[r2SCAN meta-GGA] Ti₈C₇ [No. 212], (100) face: WF = 4.03 eV
[r2SCAN meta-GGA] Sc₂Ru₃Ga [No. 65], (111) face: WF = 4.18 eV